Computed values

B2 Fe5 Ni1 (space group No. 140), u: 6.6, double counting: fixed, bands: r2scan, kelvin: 600 by r2SCAN+DMFT at 600 K with U = 6.6 eV and a fixed double counting → magnetic-ion PDOS normalized to the total DOS at the poorer DMFT gap edge (0 when the gap is absent or determined by a wide band) 0.00 %
Ru3Pt (space group P-6m2) by PBEsol+DMFT at 600 K with a fixed double counting → magnetic-ion PDOS normalized to the total DOS at the poorer DMFT gap edge (0 when the gap is absent or determined by a wide band) 0.00 %
O4 Ti1 V2 (space group No. 227) by PBEsol+DMFT at 600 K → magnetic-ion PDOS normalized to the total DOS at the poorer DMFT gap edge (0 when the gap is absent or determined by a wide band) 24 %
Fe1 Ge3 Sc1 Y2 (space group No. 12), double counting: fixed, bands: r2scan, kelvin: 600 by r2SCAN+DMFT at 600 K with a fixed double counting → magnetic-ion PDOS normalized to the total DOS at the poorer DMFT gap edge (0 when the gap is absent or determined by a wide band) 0.00 %, average long-lived magnetic moment of the Fe atoms from DMFT 0.98 μ_B
L11 NiCu (space group R-3m) by PBEsol+DMFT at 600 K with a fixed double counting → magnetic-ion PDOS normalized to the total DOS at the poorer DMFT gap edge (0 when the gap is absent or determined by a wide band) 0.00 %
ZrTi2Ga4 (space group I4/mmm) by PBEsol+DMFT at 600 K with a fixed double counting → magnetic-ion PDOS normalized to the total DOS at the poorer DMFT gap edge (0 when the gap is absent or determined by a wide band) 0.00 %
GeV3O9 (space group P4/ncc), double counting: following, bands: r2scan, kelvin: 600 by r2SCAN+DMFT at 600 K → magnetic-ion PDOS normalized to the total DOS at the poorer DMFT gap edge (0 when the gap is absent or determined by a wide band) 8 %
hexagonal Laves phase FeBe2 by r2SCAN+DMFT at 600 K with a fixed double counting → magnetic-ion PDOS normalized to the total DOS at the poorer DMFT gap edge (0 when the gap is absent or determined by a wide band) 0.00 %